[r²SCAN+rVV10] Cs2Sc7CCl18 (R-3, No. 148): DOS at the Fermi level = 0.40 per eV per atom
[DFT-r2SCAN] Ca9In4N (I4/m): DOS at the Fermi level = 0.78 per eV per atom
[DFT-r2SCAN] Fr3Ru2O8 (R-3m): DOS at the Fermi level = 0.74 per eV per atom
[DFT-r2SCAN] NiPd2Sb2 (Ibam): DOS at the Fermi level = 0.41 per eV per atom
[DFT-r2SCAN] Ti3Rh4Zn (R-3m, No. 166): DOS at the Fermi level = 1.15 per eV per atom
[DFT-r2SCAN] Pt3As2 (C2/c): DOS at the Fermi level = 0.32 per eV per atom
[DFT-r2SCAN] Mn2PdAu (Pmmm, No. 47): DOS at the Fermi level = 0.33 per eV per atom
[DFT-r2SCAN] Sc12Cu6Ga (Im-3, No. 204): DOS at the Fermi level = 0.48 per eV per atom
[DFT-r2SCAN] Ca6GaSi2 (Immm, No. 71): DOS at the Fermi level = 0.51 per eV per atom
[DFT-r2SCAN] Mn2CoIr9 (P4/mmm, No. 123): DOS at the Fermi level = 0.84 per eV per atom
[DFT-r2SCAN] PtAgZn6 (P-6m2, No. 187): DOS at the Fermi level = 0.27 per eV per atom
[DFT-r2SCAN] ZrNb4S8 (P63/mmc): DOS at the Fermi level = 0.050 per eV per atom